Simulation summary

r²SCAN run on Ir2Ni8Zn [C2/m], (001) surface, 10.9 Å film finished: average nearest-neighbor distance ⟨d_NN⟩ = 2.441 angstrom, extent of the slab's atomic coordinates along the surface normal = 10.17 angstrom, shortest interatomic contact = 2.412 angstrom